compound	symmetry	case	method	calculated E<sub>g</sub> [eV]
Cu<sub>2</sub>O<sub>4</sub>Y	I4<sub>1</sub>/a	ε<sub>biax</sub> = +1.5% in the (001) plane	PBEsol+DMFT	0.00
N<sub>5</sub>NiZr<sub>4</sub>	I4/m	-	MS0	0.00